Formula & Symmetry & Functional & Shortest Hf–C distance [Å] & Shortest Zr–C distance [Å] & Shortest Hf–Sb distance [Å] & Shortest Zr–Sb distance [Å] \\
\hline
hexagonal ZrHfCSb & P$\bar{6}$m2, #187 & r2SCAN & 2.30 & 2.35 & 2.98 & 3.01 \\